1. scission of surface-bound Ru(C$_2$H$_5$)(CO)$_2$ into surface-bound Ru(CO)$_2$ and C$_2$H$_5$ on Ru(10-15): optB88-vdW//rev-vdW-DF2 (remark: this method puts whole depositions too far uphill) reaction energy (each species adsorbed separately) -0.07 eV
2. the reaction TiCl* → Ti* + Cl* on Si-terminated C54-TiSi2(111): RPBE//rev-vdW-DF2 (remark: this method puts whole depositions too far uphill) reaction energy (each species adsorbed separately) 1.23 eV
3. amorphous SiO2 with 4.1 OH per nm², reaction [C2H3O2]* + Ru(C6H6)(chd) → [C2H3O2]Ru(C6H6)* + chd (Ru(C6H6)(chd) = (benzene)(1,3-cyclohexadiene)ruthenium) at a full inhibitor layer of acetic acid (bound by AcOH + OH* → C2H3O2* + H2O; 3.4 per nm²), 1.45 nm² cell: rev-vdW-DF2//r2SCAN+rVV10 (remark: not checked against measurements; one patch of a glass that a learned potential made; the slab has a lower form) reaction energy (from the separated reactants to the separated products) 2.52 eV
4. Cu (111), bare, reaction PhCOOH → C7H5O2* + H* (by C-H scission; PhCOOH = benzoic acid), 0.88 nm² of surface per supercell: r2SCAN+rVV10 (remark: not checked against measurements) reaction energy (from the separated reactants to the adsorbed products) -0.17 eV
5. surface reaction between MoCl$_5$* and SiH$_3$* giving MoCl$_4$* and SiH$_3$Cl* on molybdenum (321): r2SCAN+rVV10//rev-vdW-DF2 (remark: this method puts whole depositions too far uphill) reaction energy (each species adsorbed separately) 0.72 eV
6. amorphous HfO2 with 6.7 OH per nm², reaction O-H* + Hf(MeCp)2Me(OMe) → O-Hf(MeCp)2Me* + MeOH (Hf(MeCp)2Me(OMe) = methoxo(methyl)bis(methylcyclopentadienyl)hafnium) at a full inhibitor layer of bis(dimethylamino)dimethylsilane (bound by SiMe2(NMe2)2 + H* → SiC4H12N* + C2H7N; 1.7 per nm²), less one molecule per cell,, 1.19 nm² cell: HSE06-D3(BJ)//r2SCAN+rVV10 (remark: not checked against measurements; a spectator ligand has slipped on or left its metal; one patch of a glass that a learned potential made) reaction energy (from the separated reactants to the adsorbed products) -0.72 eV
7. bare W(110), reaction MoO2Cl2 → MoCl* + O* + O* + Cl* (in which further bonds part too), 1.13 nm² cell: optB88-vdW//r2SCAN+rVV10 (remark: not checked against measurements; other bonds change too) reaction energy (from the separated reactants to the adsorbed products, with the surface annealed) -5.45 eV
8. decomposition of adsorbed SiH$_2$Br to adsorbed SiH$_2$ and adsorbed Br on the silicon-terminated (10-11) face of hexagonal MoSi$_2$: r2SCAN+rVV10//rev-vdW-DF2 (remark: not checked against measurements; the surface itself rearranges) reaction energy (each species adsorbed separately) -0.88 eV
9. splitting of surface-bound BOC(CH$_3$)(CHC(CH$_3$)(O)) into surface-bound acac and one B adatom on the (111) face of Rh, acac: acetylacetonate: optB88-vdW//rev-vdW-DF2 (remark: not checked against measurements) reaction energy (each species adsorbed separately) 1.00 eV
10. CH$_3$N(CH$_3$)CH$_2$CN(CH$_3$)CH$_3$* → CH$_3$N(CH$_2$)CH$_2$CN(CH$_3$)CH$_3$* + H* on Co(0001): rev-vdW-DF2 (remark: not checked against measurements) reaction energy (each species adsorbed separately) -0.10 eV
11. reaction C2H2* → 2 CH* on Ni-terminated δ-Ni2Si(100) (axes b < a < c): rev-vdW-DF2 (remark: not checked against measurements) reaction energy (each species adsorbed separately) 0.68 eV
12. bare (0001) surface of β-Si$_3$N$_4$, etch step CHF3(g) → CHF (on 1 N) + 2 F (each on 1 Si), with the surface's Si-N parted (CHF3 breaking its C-F bond), simulation box with 1.50 nm² in-plane area: RPBE//r2SCAN+rVV10 (remark: not checked against measurements; the surface is metastable, as it has a lower form) reaction energy (from the separated reactants to the product) -4.60 eV
13. Si$_{0.5}$Ge$_{0.5}$(100) (2×1) reconstruction with one Cl on each atom of the dimers, etch step (*Si)2(*SiCl)GeCl + H(g) → (*Si)2GeHCl + *SiCl• (H• breaking the Ge-Si dimer bond, from the Ge side), bonded neighbors of one Ge in the initial state: Cl (2.16 Å), Si (2.40 Å), Si (2.41 Å), Si (2.46 Å), lateral cell area 1.22 nm²: HSE06-D3(BJ)//r2SCAN+rVV10 (remark: not checked against measurements; one random arrangement of the alloy) reaction energy (from the separated reactants to the product, at the best site found) -1.09 eV
14. BNB* → BN* + B* on Ir(211): RPBE//rev-vdW-DF2 (remark: not checked against measurements) reaction energy (each species adsorbed separately) -0.61 eV
15. TiN(111) covered by a complete O layer continuing the N sublattice, with H on one third of the O atoms, reaction O-H* + RuCpEt(CO)2 → O-Ru(C5H5)(CO)2* + C2H6 (RuCpEt(CO)2 = dicarbonyl(cyclopentadienyl)(ethyl)ruthenium), 0.93 nm² of surface per supercell: optB88-vdW//r2SCAN+rVV10 (remark: not checked against measurements) reaction energy (from the separated reactants to the separated products) -1.06 eV
16. elementary step CH$_2$CHCH* → CHCHCH* + H* at the Al/Ni-terminated (110) surface of NiAl: rev-vdW-DF2 (remark: not checked against measurements) reaction energy (each species adsorbed separately) 0.04 eV
17. surface step ScCl$_3$* + H* → ScCl$_2$* + HCl* on the Al/Sc-terminated (111) face of Al$_3$Sc: RPBE//rev-vdW-DF2 (remark: this method puts whole depositions too far uphill) reaction energy (each species adsorbed separately) 2.28 eV
18. the reaction Rh(acac)2* + H* → Rh(acac)* + Hacac* on Al/Rh-terminated RhAl(110), Hacac: acetylacetone (enol), acac: acetylacetonate: RPBE//rev-vdW-DF2 (remark: this method puts whole depositions too far uphill) reaction energy (each species adsorbed separately) -0.04 eV
19. H loss from adsorbed SiH$_2$I$_2$ to give SiHI$_2$* and H* on the Ni/Si termination of NiSi(111) in the presence of preadsorbed Si (2.6 atoms nm⁻²), slab area 1.16 × 10⁻¹⁴ cm² per cell: r2SCAN+rVV10//rev-vdW-DF2 (remark: not checked against measurements) reaction energy (each species adsorbed separately) -0.88 eV